Computed values

| crystal | symmetry | case | functional | remark | formation energy [eV] |
|---|---|---|---|---|---|
| Tl₉Pd₁₃ | P-3m1, No. 164 | neutral palladium-site vacancy (site 3 of 4), 44-atom supercell, Tl-rich conditions | DFT-r2SCAN | - | 0.52 |
| In₅P₃AsSb | Cm, No. 8 | neutral phosphorus-site vacancy (site 3 of 3), pure-element reservoirs, 30-atom supercell | DFT-r2SCAN | - | 2.85 |
| Al₂O₃ | Pm, No. 6 | neutral oxygen-site vacancy (site 3 of 9), 30-atom supercell, Al-rich conditions | DFT (LDA) | doubtful: it includes the strain energy of another functional's geometry | 1.54 |
| HfRuPdGa | I-4m2 | neutral H interstitial, 32-atom cell, from the pure elements | PET-MAD-S 1.6 (machine-learned potential) | - | 0.47 |